A N_O-v_O pair in theta-aluminum oxide (#12) (charge 0, spin 1/2, on the O site with 3 Al at a mean 1.83 Å and the O site with 4 Al at a mean 1.93 Å, about Cs symmetry, nucleus: N with 4 Al at 1.83 to 1.92 Å, part of the defect, 4.12 Å from the atom with the most spin) was studied in hybrid DFT (HSE06) (remark: this charge is never the stable one), where its integrated p spin density inside the atomic PAW sphere equals 0.025 electrons.
Be on Al's site next to Ti on Al's site in wurtzite AlN (P63mc) (charge -1, spin 1/2, about Cs symmetry, nucleus: N with 1 Be at 1.83 Å, 2 Al at 1.85 Å and 1 Ti at 1.91 Å, 1.91 Å from the atom with the most spin) was studied in hybrid DFT (HSE06), where its integrated p spin density inside the atomic PAW sphere equals -0.018 electrons.
Within hybrid DFT (HSE06), La on Hf's site next to Si on Hf's site in monoclinic HfO2 (P21/c) (charge 0, spin 1/2, about C1 symmetry, nucleus: O with 1 O at 2.10 Å and 3 Hf at 2.11 to 2.17 Å, with the most spin) (remark: a lower, rearranged state exists) is found to have an integrated p spin density inside the atomic PAW sphere of 0.463 electrons.
Within hybrid DFT (HSE06), Ir on Zr's site in monoclinic ZrO2 (P21/c) (charge +2, spin 3/2, about C1 symmetry, nucleus: O with 1 Ir at 1.87 Å and 2 Zr at 2.34 to 2.40 Å, 1.87 Å from the atom with the most spin) is found to have an integrated p spin density inside the atomic PAW sphere of 0.322 electrons.